Simulation summary

We ran r2SCAN meta-GGA on an Al$_{Ga}$ center (next to 2 As and 2 Se) in tetragonal AgGa$_{3}$As$_{2}$Se$_{2}$ (space group P$\bar{4}$m2, tetragonal) (1 in 12) and found that its lattice constant a is 3.994 Å, its lattice constant c is 11.95 Å, its mean distance from the doped site to its 4 nearest neighbours is 2.434 Å and its change in volume per atom is -0.024 %.